Simulation summary

Calculations on Ag2 Se1 Te3 (P-3m1) with PBEsol, harmonic yield a PBEsol frequency of the lowest zone-center optical mode (imaginary given as negative) of 49 1/cm, a highest Γ-point phonon frequency without LO-TO splitting (PBEsol) of 161 1/cm, a lowest phonon frequency at cell-doubling q-points (PBEsol, negative if imaginary) of 32 1/cm, a PBEsol minimum phonon frequency ω_min (negative if imaginary, otherwise set to 0) of 0 1/cm, a highest phonon frequency calculated with PBEsol of 161 1/cm and a centroid of the PBEsol phonon density of states of 89 1/cm.
With PBEsol, harmonic, we obtain for Ga1 La3 (Pm-3m) (at: R) a PBEsol frequency of the lowest zone-center optical mode (imaginary given as negative) of 22 1/cm, a highest Γ-point phonon frequency without LO-TO splitting (PBEsol) of 102 1/cm, a lowest phonon frequency at cell-doubling q-points (PBEsol, negative if imaginary) of 32 1/cm, a PBEsol minimum phonon frequency ω_min (negative if imaginary, otherwise set to 0) of 0 1/cm, a highest phonon frequency calculated with PBEsol of 117 1/cm and a centroid of the PBEsol phonon density of states of 72 1/cm.
Calculations on H2 Ta1 (Fm-3m) (at: L) with PBEsol, harmonic yield a PBEsol frequency of the lowest zone-center optical mode (imaginary given as negative) of 1120 1/cm, a highest Γ-point phonon frequency without LO-TO splitting (PBEsol) of 1318 1/cm, a lowest phonon frequency at cell-doubling q-points (PBEsol, negative if imaginary) of 93 1/cm, a PBEsol minimum phonon frequency ω_min (negative if imaginary, otherwise set to 0) of 0 1/cm, a highest phonon frequency calculated with PBEsol of 1434 1/cm and a centroid of the PBEsol phonon density of states of 890 1/cm.
Calculations on Nb6HgIn (Pm-3) with PBEsol, harmonic yield a PBEsol frequency of the lowest zone-center optical mode (imaginary given as negative) of 80 1/cm, a highest Γ-point phonon frequency without LO-TO splitting (PBEsol) of 208 1/cm, a lowest phonon frequency at cell-doubling q-points (PBEsol, negative if imaginary) of -60 1/cm, a PBEsol minimum phonon frequency ω_min (negative if imaginary, otherwise set to 0) of -60 1/cm and a highest phonon frequency calculated with PBEsol of 216 1/cm.
Calculations on CaNiN (P4/mmm) with PBEsol, harmonic yield a PBEsol frequency of the lowest zone-center optical mode (imaginary given as negative) of 168 1/cm, a highest Γ-point phonon frequency without LO-TO splitting (PBEsol) of 890 1/cm, a lowest phonon frequency at cell-doubling q-points (PBEsol, negative if imaginary) of 104 1/cm, a PBEsol minimum phonon frequency ω_min (negative if imaginary, otherwise set to 0) of 0 1/cm, a highest phonon frequency calculated with PBEsol of 911 1/cm and a centroid of the PBEsol phonon density of states of 317 1/cm.
Calculations on Li2LaIn (Fm-3m) with PBEsol, harmonic yield a PBEsol frequency of the lowest zone-center optical mode (imaginary given as negative) of 94 1/cm, a highest Γ-point phonon frequency without LO-TO splitting (PBEsol) of 320 1/cm, a lowest phonon frequency at cell-doubling q-points (PBEsol, negative if imaginary) of 45 1/cm, a PBEsol minimum phonon frequency ω_min (negative if imaginary, otherwise set to 0) of 0 1/cm, a highest phonon frequency calculated with PBEsol of 325 1/cm and a centroid of the PBEsol phonon density of states of 195 1/cm.
With PBEsol, harmonic, we obtain for Ge2 Os2 Sr1 (I4/mmm) (element: Ge) a PBEsol frequency of the lowest zone-center optical mode (imaginary given as negative) of 71 1/cm, a highest Γ-point phonon frequency without LO-TO splitting (PBEsol) of 261 1/cm, a lowest phonon frequency at cell-doubling q-points (PBEsol, negative if imaginary) of 52 1/cm, a PBEsol minimum phonon frequency ω_min (negative if imaginary, otherwise set to 0) of 0 1/cm, a highest phonon frequency calculated with PBEsol of 262 1/cm and a centroid of the PBEsol phonon density of states of 159 1/cm.
With PBEsol, harmonic, we obtain for TiGe2O6 (P-31m) a PBEsol frequency of the lowest zone-center optical mode (imaginary given as negative) of 156 1/cm, a highest Γ-point phonon frequency without LO-TO splitting (PBEsol) of 743 1/cm, a lowest phonon frequency at cell-doubling q-points (PBEsol, negative if imaginary) of 103 1/cm, a PBEsol minimum phonon frequency ω_min (negative if imaginary, otherwise set to 0) of 0 1/cm, a highest phonon frequency calculated with PBEsol of 773 1/cm and a centroid of the PBEsol phonon density of states of 410 1/cm.